DFT results

Nb₂In₅ (space group P4/mbm), (100) slab, 15.0 Å film; HSE12s+SOC; electronic density of states near the Fermi level (within about 0.2 eV): 0.479 states/eV per atom
monoclinic arsenic telluride; DD-RSH-CAM; theoretical largest energy gap near the Fermi level: 0.658 eV; theoretical ε(lowest unoccupied) − ε(highest occupied): 0.658 eV [lab value: band gap 1.0 eV (298 K)]
PbRuTeO6 (space group P312); MACE-MPA-0 (machine-learned potential) (remark: without LO-TO splitting); highest optical phonon frequency at Γ: 570 cm^-1
YPd₆Zn₅ (space group Cmmm), (010) slab, 6.2 Å film; DFT (PBEsol); electronic density of states near the Fermi level (within about 0.2 eV): 0.433 states/eV per atom